When the (110) surface of ScTiAg4 (space group P4/mmm) (9.7 Å film) is calculated with PBEsol, the density of states within about 0.2 eV of the Fermi energy is 0.691 states/eV per atom, the spin polarization near the Fermi level is 0.03 % and the largest single-site spin moment (m<sub>max</sub>) is 1.032 Bohr magnetons. We ran r²SCAN on Na<sub>Ca</sub> in calcium pyroniobate (space group C2/m) (site fraction 1/6) and found that its calculated largest eigenvalue gap in the neighborhood of the Fermi level is 4.423 eV and its calculated electronic gap between occupied and empty levels is 0.000 eV. When undoped Ca2Nb2O7 (phase not stated) is measured, the band gap is 4.3 eV (powder).